Simulation summary

## reaction Ir(EtCp)(CO)2* → Ir(cyclo[C(CHCH3)CHCHCHCH])(CO)2* + H* on Ir(111) precovered with 7.4 O per nm², surface cell area 1.61 nm²
harmonic transition-state theory on optB88-vdW//rev-vdW-DF2 results
remark: the same calculation in rev-vdW-DF2 missed its lab check on clean surfaces' barriers; may be too fast, as any rise to the separated fragments isn't counted
log10 k_fwd (s⁻¹) at 200 °C: 4.0
log10 k_fwd (s⁻¹) at 300 °C: 5.5
log10 k_fwd (s⁻¹) at 400 °C: 6.6
log10 of the probability of reaction per impinging gas molecule at 300 °C, provided the layer does not block it: 0.0

## dissociation of Rh(CH2CHCH2)(CO)2* into Rh(CH2CHCH2)(CO)* and CO* on the Rh(111) surface precovered with CO at 7.9 nm⁻², surface cell area 1.01 nm²
harmonic transition-state theory on optB88-vdW//rev-vdW-DF2 results
remark: the same calculation in rev-vdW-DF2 missed its lab check on clean surfaces' barriers; may be too fast, as any rise to the separated fragments isn't counted
log10 k_fwd (s⁻¹) at 200 °C: 9.5
log10 k_fwd (s⁻¹) at 300 °C: 10.2
log10 k_fwd (s⁻¹) at 400 °C: 10.6
log10 of the probability of reaction per impinging gas molecule at 300 °C, provided the layer does not block it: 0.0

## CH3CH2OH* dissociation into CH3CHOH* + H* on the Ru(0001) surface at an acac coverage of 2.5 nm⁻², 1.59 nm² cell, acac: acetylacetonate
harmonic transition-state theory on optB88-vdW//rev-vdW-DF2 results
remark: the same calculation in rev-vdW-DF2 missed its lab check on clean surfaces' barriers
log10 k_fwd (s⁻¹) at 200 °C: 3.9
log10 k_fwd (s⁻¹) at 300 °C: 5.5
log10 k_fwd (s⁻¹) at 400 °C: 6.6
log10 kb (s⁻¹ per site, unit coverages) at 300 °C: 5.1

## Mo(N(CH3)2)4* → Mo(CH3NCH2)(N(CH3)2)3* + H* on Mo(321) with 6.6 CO nm⁻² preadsorbed, surface cell area 1.67 nm²
harmonic transition-state theory on optB88-vdW//rev-vdW-DF2 results
remark: the same calculation in rev-vdW-DF2 missed its lab check on clean surfaces' barriers; the layer rearranges into a higher form than its reference, and a lower one may exist; may be too fast, as any rise to the separated fragments isn't counted
log10 k_fwd (s⁻¹) at 200 °C: 7.3
log10 k_fwd (s⁻¹) at 300 °C: 8.3
log10 k_fwd (s⁻¹) at 400 °C: 9.0

## the reaction (EtCp)* → cyclo[C(CHCH3)CHCHCHCH]* + H* on Co/Si-terminated CoSi2(110)
harmonic transition-state theory on optB88-vdW//rev-vdW-DF2 results
remark: the same calculation in rev-vdW-DF2 missed its lab check on barriers
log10 k_fwd (s⁻¹) at 200 °C: 10.4
log10 k_fwd (s⁻¹) at 300 °C: 10.5
log10 k_fwd (s⁻¹) at 400 °C: 10.6
log10 kb (s⁻¹ per site, unit coverages) at 300 °C: 9.5

## Ru(CH3CH(CH2)CH3)Cl3* → RuCl3* + CH3CH(CH2)CH3* on the Al/Ru-terminated RuAl(110) surface
harmonic transition-state theory on RPBE//rev-vdW-DF2 results
log10 k_fwd (s⁻¹) at 200 °C: 6.8
log10 k_fwd (s⁻¹) at 300 °C: 8.0
log10 k_fwd (s⁻¹) at 400 °C: 8.9
log10 kb (s⁻¹ per site, unit coverages) at 300 °C: 11.1

## reaction Ni(tmeda)Cl2* → Ni(CH3N(CH2)CH2CH2N(CH3)CH3)Cl2* + H* on Al-terminated NiAl(100), tmeda: tetramethylethylenediamine
harmonic transition-state theory on RPBE//rev-vdW-DF2 results
remark: the program warned about an electronic state; may be bound too weakly, as this method favours another spin; the barrier may be far too high, as the path may not begin at the reactant's lowest pose; it probably has a faster way to split
log10 k_fwd (s⁻¹) at 200 °C: 1.9
log10 k_fwd (s⁻¹) at 300 °C: 4.1
log10 k_fwd (s⁻¹) at 400 °C: 5.7
log10 kb (s⁻¹ per site, unit coverages) at 300 °C: -2.9
log10 γ at 300 °C, γ = reaction probability per gas-surface collision: 0.0